With GGA-PBE, we obtain for the (100) surface of Li2Ag5 in C2/m (9.7 Å film) an E_surf of 0.73 J/m².